First-principles data

## free pair of neutral gold and thallium atoms, most stable electronic state found, E = 0 for the dissociated atoms
scalar-relativistic Hartree-Fock results
remark: not checked against measurements
interaction energy at a separation of 1 Å: 395.7 eV
interaction energy at a separation of 1.1 Å: 256.6 eV

## HfZrO4 [Pc, No. 7], Pt_Hf, ordered alloy, ground-state structure in each charge state
DD-r2SCAN results
remark: not checked against measurements
trace of the relaxation volume tensor for q = -1, EF at the VBM: 1.6 Å3
defect relaxation volume in charge state -1 at EF = E_CBM: -0.5 Å3

## (101)-oriented α-cristobalite SiO2 with a single-silanol surface concentration of 4.9 × 10¹⁴ cm⁻², C atom (in a molecule with no bond to the surface; bonded to N and 2 C; C-N 1.36 Å, C-C 1.40 to 1.41 Å) of intact adsorbed benzotriazole, areal coverage of 0.61 per square nanometer
PBEsol ΔSCF on r2SCAN+rVV10 geometries results
remark: not checked against measurements
core-level C 1s binding-energy shift (relative to C bonded to N and 2 C in gaseous benzotriazole, 1.36, 1.39 and 1.41 Å from its heavy neighbours): -0.06 eV

## IrOCp adsorbed on Ir(111)
rev-vdW-DF2 results
remark: this method missed its lab check
formation energy w.r.t. Ir(s) + CH4(g) + H2O(g) + H2(g): 5.54 eV

## *TiCl2 + *H → *TiCl + *HCl on the mixed N/Ti-terminated TiN(100) surface
harmonic transition-state theory on r2SCAN+rVV10//rev-vdW-DF2 results
remark: the same calculation in rev-vdW-DF2 missed its lab check on barriers; the saddle is only one stage's, and another may be higher; freeing the products takes more than this barrier; DFT didn't follow the whole path; a reactant or product has no intact minimum
log10(kf/s⁻¹) at 200 °C, per site at unit coverages: -17.5
log10(kf/s⁻¹) at 300 °C, per site at unit coverages: -11.9
log10(kf/s⁻¹) at 400 °C, per site at unit coverages: -7.9

## gas-phase reaction Y(OEt)3 → YH(OEt)2 + MeCHO
PBE0-D3(BJ) results
remark: not checked against measurements; the saddle lies below the separated products
one-step enthalpy of the transition state relative to the reactants at 298 K: 150.3 kJ mol⁻¹
molar entropy of activation for one step at 298 K and 1 bar: -17 J/(mol K)

## CCHCHCCCO adsorbed on Mo(111)
rev-vdW-DF2 results
remark: this method missed its lab check
E_form (ref. CH4(g), H2O(g), H2(g)): 5.18 eV

## H-covered Si(111), reaction Si3H8(g) + H* → Si2H5* + SiH4(g) (exchange with a surface group; the molecule's Si atom gives one of its own H atoms to the leaving group, and takes the surface's) at a surface Si atom, 1.15 nm² cell
r2SCAN+rVV10 results
vibrational zero-point contribution to the adsorption energy ΔE_ads in the pre-reaction complex: 0.01 eV
ZPE correction to the reaction energy from separated reactants to separated products: -0.01 eV

## monolayer BN on a polar monolayer of CuInP2Se6, √7×√7 on 1×1 cells, rotated by 19°, the polar layer strained to fit, the polar layer's dipole away from BN, which lies on its side without the Cu
optB86b-vdW results
remark: not checked against measurements
valence band offset (VBO) of BN measured upward from the polar layer's valence band edge: -0.110 eV
energy of the highest BN valence state with respect to the vacuum underneath the polar layer: -5.848 eV
conduction band offset ΔEc (BN minus polar layer): 3.843 eV
BN CBM referenced to the vacuum level on the polar-layer side: -1.147 eV

## Cl-loss channel forming MoBr3⁻ in DEA to gaseous MoClBr3
PBE0-D3(BJ)//ωB97X-D3(BJ) results
remark: not checked against measurements
0 K thermochemical limit for the reaction: 0.84 eV

## the gas-phase reaction Si(CH3)3(OCH3) + cyclo[NHSiH2NHSiH2] → Si(CH3)3(NHSiH2NHSiH2OCH3), second reactant: a molecular model of a silazane ring of two Si; surface modeled: silicon nitride
PW6B95-D3(BJ)//ωB97X-D3(BJ) results
remark: not checked against measurements; a structure keeps a stray imaginary mode
heat of reaction ΔH at 298 K: -99.1 kJ mol⁻¹

## free pair of neutral scandium and silver atoms, vs. Ecm, classical scattering on the repulsive part of V(r), lowest state found
scalar-relativistic ωB97M-V results
remark: not checked against measurements
σm at 100 eV: 4.05 Å²
σm at 300 eV: 2.49 Å²
σm at 1000 eV: 1.37 Å²
σm at 3000 eV: 0.697 Å²